First-principles data

trigonal TlYGeBr6 (11-20) (P312, #149) (thickness t = 14.4 Å) was studied in DFT-PBEsol, where its conduction band minimum below the vacuum level equals 3.23 eV.
monoclinic AlB5N6 (100) (C2, #5) (thickness t = 4.0 Å) was studied in TASK, where its conduction band minimum below the vacuum level equals 5.41 eV.
Within DFT-HSE06, the (010) surface of InGaP2 (Cm) (6.0 Å film) is found to have a conduction band minimum below the vacuum level of 4.55 eV.
Within DFT-r2SCAN, the (100) surface of Cd2Hg2ZnS5 (I-4m2) (6.1 Å film) is found to have a conduction band minimum below the vacuum level of 4.27 eV.
orthorhombic CsPSSe2 (110) (Immm, #71) (thickness t = 17.0 Å) was studied in DFT-HSE06, where its conduction band minimum below the vacuum level equals 2.97 eV.
trigonal HgGeSe (11-20) (P3m1, #156) (thickness t = 9.8 Å) was studied in WC, where its conduction band minimum below the vacuum level equals 3.89 eV.
Within HISS, a neutral Se-on-S antisite in a sheet of ZnPSeS2 (30-atom cell) is found to have a conduction band minimum below the vacuum level of 3.26 eV.
A sheet of MgBrAt (C2/m) (1 layer) was studied in DFT (LDA), where its conduction band minimum below the vacuum level equals 3.18 eV.
The (010) surface of Cs2Zn2STe2 (C2/m) (11.0 Å film) was studied in OFR2, where its conduction band minimum below the vacuum level equals 2.26 eV.
trigonal Al2InPSb2 (11-20) (P3m1, #156) (thickness t = 10.7 Å) was studied in rev-vdW-DF2, where its conduction band minimum below the vacuum level equals 4.31 eV.
Within DFT-HSE06, a (001) film of Pb2O3 (about 9 Å thick, with Sn for the outermost Pb) is found to have a conduction band minimum below the vacuum level of 4.38 eV.
Within DFT-PBEsol, tetragonal AlGaIn2Te4 (100) (I-42m, #121) (thickness t = 12.4 Å) is found to have a conduction band minimum below the vacuum level of 4.77 eV.
Within DFT-PBEsol, the (11-20) surface of KBaSb (P63/mmc) (8.9 Å film) is found to have a conduction band minimum below the vacuum level of 2.60 eV.
Within DFT-HSE06, monoclinic ZnTlCl3 (001) (C2/m, #12) (thickness t = 19.4 Å) (remark: doubtful: the cell may not be fully relaxed) is found to have a conduction band minimum below the vacuum level of 2.58 eV.
rhombohedral ordered Cd0.5Hg0.5O (11-20) (R-3m, #166) (thickness t = 3.5 Å) was studied in TPSS, where its conduction band minimum below the vacuum level equals 4.12 eV.
trigonal AlYMgGe2 (11-20) (P3m1, #156) (thickness t = 6.4 Å) was studied in MVS, where its conduction band minimum below the vacuum level equals 4.26 eV.
Within vdW-DF2, a neutral S monovacancy (VS) (next to 2 As) in a sheet of AsS2 (30 atoms per supercell) (remark: doubtful) is found to have a conduction band minimum below the vacuum level of 4.12 eV.
tetragonal MgBa2S2I2 (100) (I4/mmm, #139) (thickness t = 5.0 Å) was studied in vdW-DF3-opt1, where its conduction band minimum below the vacuum level equals 2.94 eV.
Within DFT-HSE06, orthorhombic ZnCdMgTe3 (010) (Imm2, #44) (thickness t = 8.9 Å) is found to have a conduction band minimum below the vacuum level of 3.32 eV.
Within DFT (LDA), the (110) surface of Ga2AsBi (I-42d) (19.1 Å film) is found to have a conduction band minimum below the vacuum level of 4.48 eV.
Within DFT-PBEsol, rhombohedral AuSr2N (11-20) (R3m, #160) (thickness t = 7.6 Å) is found to have a conduction band minimum below the vacuum level of 1.86 eV.
Within DFT-PBEsol, the (11-20) surface of InAlSbAs (P3m1) (8.6 Å film) is found to have a conduction band minimum below the vacuum level of 3.91 eV.
Within HISS, tetragonal BiZnBaSb (100) (I4/mmm, #139) (thickness t = 4.5 Å) is found to have a conduction band minimum below the vacuum level of 3.82 eV.
The (001) surface of TlCO2H (Pnna) (8.7 Å film) was studied in DFT-PBEsol, where its conduction band minimum below the vacuum level equals 3.28 eV.
A sheet of monoclinic WSTe (Pm, #6) (2L) was studied in r2SCAN+D3(BJ), where its conduction band minimum below the vacuum level equals 3.83 eV.
A (11-20) film of V3PO7 (approximately 8 Å thick, indexed in the ordered unit cell, with Ti on the outermost V sites) was studied in DFT-HSE06, where its conduction band minimum below the vacuum level equals 4.88 eV.
Within DFT-HSE06, a (100) film of CsHSe (approximately 10 Å thick, indexed in the ordered unit cell, with Rb on the outermost Cs sites) is found to have a conduction band minimum below the vacuum level of 1.36 eV.
Within SCAN, a sheet of monoclinic ReTl2Br6 (C2/m, #12) (2L) (remark: not the ground state) is found to have a conduction band minimum below the vacuum level of 4.72 eV.
Within DFT-r2SCAN, trigonal Cd2MgS2Te (11-20) (P3m1, #156) (thickness t = 6.4 Å) is found to have a conduction band minimum below the vacuum level of 3.57 eV.
orthorhombic Zn2CdS3 (100) (Imm2, #44) (thickness t = 3.9 Å) was studied in DFT-r2SCAN, where its conduction band minimum below the vacuum level equals 3.33 eV.
Within r2SCAN+rVV10, a neutral N antisite on the C site (NC) (next to 1 H) in a sheet of CuC3NH4I (40 atoms per supercell) (remark: doubtful) is found to have a conduction band minimum below the vacuum level of 3.31 eV.
Within DFT (LDA), trigonal NiPt2Ti3Ge3 (11-20) (P3m1, #156) (thickness t = 8.2 Å) is found to have a conduction band minimum below the vacuum level of 4.10 eV.